Calculated properties

Crystal & Symmetry & System & Theory & N(E) within ~0.2 eV of E_F [states/eV per atom] \\
\hline
Al5W(10-10) & P6322 & 12.6 Å slab & LDA & 0.346 \\